First-principles data

r2SCAN+rVV10 gives a free-standing wurtzite (P6_3mc) ZnO(10-10) slab with 6 cation layers (pristine surfaces, ε_biaxial = +2%) (remark: not checked against measurements) a tension-positive in-plane stress of the strain-matched bulk in the direction of the 3.29 Å cell edge of 3.39 GPa, a yy component of the bulk stress tensor at equal strain (x along the 3.29 Å cell vector, z along the film normal, positive for tension) of 4.12 GPa, a magnitude of the in-plane shearing stress parallel to the cell's 3.29 Å side in a bulk crystal under identical strain of 0.01 GPa, a σ_surf along the 3.29 Å cell vector (tension-positive convention) of -1.30 N/m, a τ⊥ (surface stress normal to the 3.29 Å cell edge, tension positive) of -1.18 N/m and an abs. shear surface stress (along the 3.29 Å cell axis) of 0.00 N/m.